First-principles data

Compound; Case; Functional; Remark; Quadrupole coupling C_Q of ⁷¹Ga [MHz]
amorphous Ga2O3; "Ga atom (bonded to 4 O; to 5 O without the defect; 3.37 Å from the defect) at an O vacancy holding two H (charge 0; as two H on metals; the missing O was bonded to 3 Ga; nearest metals Ga at 1.9 Å, Ga at 2.2 Å, Ga at 2.6 Å, Ga at 2.7 Å and Ga at 2.9 Å)"; HSE06 on r2SCAN geometries; "such values missed their lab check; a learned potential made the glass"; 15.4
amorphous oxide of Ga and Zn in the atomic ratio 5:1; "Ga atom (bonded to 4 O; 2.95 Å from the defect) at interstitial H (charge +1; as a hydroxyl; nearest metals Ga at 2.3 Å, Zn at 2.3 Å, Ga at 2.7 Å, Ga at 3.0 Å and Ga at 3.6 Å)"; LAK on r2SCAN geometries; "such values missed their lab check; a learned potential made the glass"; 22.0